N(O)-Zn(i) in zinc monoxide (ZnO) (charge +2, spin 1/2, about C1 symmetry, nucleus: Zn with 3 O at 1.85 to 2.20 Å, 1 N at 1.97 Å and 2 Zn at 2.48 to 2.67 Å, 1.97 Å from the atom with the most spin) was studied in PBEsol on HSE06 geometries (remark: the isotropic part lacks core polarization), where its isotropic part of the zinc-67 hyperfine coupling equals -14.4 MHz and its axial component (A∥ − A_iso)/2 of the ⁶⁷Zn hyperfine tensor equals -1.73 MHz.